Simulation summary

* non-crystalline Ga-Zn oxide of metal composition Ga:Zn = 1:5, Zn atom (bonded to 4 O; 1.98 Å from the defect) at an O vacancy (charge +2; the missing O was bonded to 1 Ga and 2 Zn; nearest metals Zn at 2.0 Å, Ga at 2.0 Å, Zn at 2.5 Å, Zn at 3.2 Å and Ga at 3.2 Å): r²SCAN (remark: such values missed their lab check; a learned potential made the glass) quadrupole coupling C_Q of ⁶⁷Zn 21.9 MHz, field-gradient asymmetry η 0.66
* InGaZnO4 (No. 10), oxygen vacancy, Ga and Zn ordered in rows, charge +2, on the O site with 1 Ga at 1.94 Å and 3 In at 2.21 to 2.23 Å, atom: O with 2 Ga at 1.89 to 1.90 Å and 2 Zn at 2.06 Å, 4.1 Å from the defect: r²SCAN Bader charge of O (ground state) -1.30 e, change in the Bader charge of O (from the perfect crystal) 0.00 e
* an adlayer of atomic C on Si-terminated C49-TiSi2(021) (axes a < c < b), 1.36 nm² cell: RPBE//rev-vdW-DF2 (remark: not checked against measurements) mean formation energy per adsorbate (0.7 per nm², against CH4(g) and H2(g)) 1.63 eV, mean formation energy per adsorbate (2.2 per nm², against CH4(g) and H2(g)) 1.63 eV, mean formation energy per adsorbate (3.7 per nm², against CH4(g) and H2(g)) 1.64 eV, mean formation energy per adsorbate (5.9 per nm², against CH4(g) and H2(g)) 2.03 eV, mean formation energy per adsorbate (7.4 per nm², against CH4(g) and H2(g)) 2.12 eV
* bare Ir(111), ordered monolayer of the thiol C12H26S (R-SH → RS* + ½ H2, R = dodecyl), 5.24 molecules per nm², 1 per cell: rev-vdW-DF2 (remark: not checked against measurements; a thicker slab probably binds a little more strongly) reaction energy per molecule (from the uncoated surface and the gas, negative if favourable) -2.51 eV, reaction energy per area (from the uncoated surface and the gas, negative if favourable) -13.2 eV/nm²